DFT results

crystal & system & method & remark & oxygen-17 quadrupolar coupling C_Q [MHz] & quadrupolar asymmetry parameter η_Q \\
\hline
low-density amorphous InGaZnO₄ (5.53 g/cm³) & O atom (bonded to 1 In, 1 Ga and 1 Zn; 3.87 Å from the defect) at interstitial H (charge -1; as H on metal; nearest metals In at 1.7 Å, Ga at 2.9 Å, In at 2.9 Å, Ga at 3.4 Å and Ga at 3.5 Å) & DFT (r2SCAN) & such values missed their lab check; a learned potential made the glass; usually not the lowest form at this charge; includes a lasting rearrangement of the glass & 4.12 & 0.69 \\